trigonal Bi2Li3Nd in P-3m1 by HISS -> calculated bandgap 0.00 eV
(010) orthorhombic Mo3NbTi2 surface in Amm2, film thickness 8.7 Å by r2SCAN+SOC (remark: doubtful: it includes the strain energy of another functional's geometry) -> surface energy 2.52 J/m2
CdZnGeO4 in Cm, N substituting for O (site 4 of 8), 12.5% N by AM05 -> calculated E_LUMO − E_HOMO 0.000 eV
(110) tetragonal BeN2OSr3 surface in P4/mmm, film thickness 13.2 Å by r2SCAN+rVV10 -> ionization energy 2.94 eV
(001) tetragonal AuNi surface in P4/nmm, film thickness 13.9 Å by optPBE-vdW (remark: doubtful: it includes the strain energy of another functional's geometry) -> surface energy 0.93 J/m2
PbMn2Cl6 in P-31m, (11-20) surface, 9.7 Å film by HSE06 -> calculated bandgap 4.13 eV
rhombohedral H2HfTe in R3m, tellurium-site arsenic (As_Te), 1-in-16 replacement by r2SCAN -> length of lattice vector a 3.571 Å, c lattice constant 14.88 Å, mean dopant–neighbour distance over the 11 closest atoms 2.917 Å, change in average atomic volume -0.985 %
(10-11) rhombohedral Bi2PSn4 surface in R-3m, film thickness 3.7 Å by TM -> calculated bandgap 0.00 eV